DFT results

CuAl2O4 (space group Fd-3m, no. 227) | TPSS | theoretical bandgap: 0.00 eV
Nb8Au (space group I4/mmm, no. 139), (001) plane strained biaxially by +2%, remaining dimensions unchanged | OFR2 | theoretical bandgap: 0.00 eV
Ag2AlBO4 (space group I-4, no. 82) | GGA-PBEsol | theoretical bandgap: 0.74 eV
MgAg2HfSe4 (space group I-4) | r²SCAN | theoretical bandgap: 2.25 eV
SnO2 (space group I4/m) | MVS | theoretical bandgap: 2.91 eV [measured: SnO2 (rutile, P42/mnm): band gap 3.59 eV]
Ca3RuFe2O9 (space group P4/mmm, no. 123) | r²SCAN | theoretical bandgap: 0.00 eV
Mn4HgGaC2 (space group P-6m2), no spin | AM05 | theoretical bandgap: 0.00 eV
In4NSb3 (space group I-42m, no. 121) | AM05 | theoretical bandgap: 0.00 eV
Nb2Ti2BiSb (space group I4mm, no. 107) | LDA | theoretical bandgap: 0.00 eV
Y2NiPdAs2 (space group Pmc2_1, no. 26) | TPSS | theoretical bandgap: 0.00 eV
Al4Pb (space group P-3m1, no. 164) | HSE | theoretical bandgap: 0.00 eV
AgGaSTe (space group R3m, no. 160) | HSE12 | theoretical bandgap: 1.03 eV
C16H22O8 (space group P-1) | r²SCANh | theoretical bandgap: 3.60 eV
Mo2Re2S7Se (space group P3m1, no. 156), pressurized to 1.5 GPa | HSE12s+SOC | theoretical bandgap: 0.00 eV
ordered Si0.5Sn0.5 (space group P-3m1, no. 164), +1% uniaxial deformation along [11-20] | PBE0 (remark: doubtful) | theoretical bandgap: 1.42 eV
Nb2Ru7Co3 (space group Pm) | GGA-PBEsol | theoretical bandgap: 0.00 eV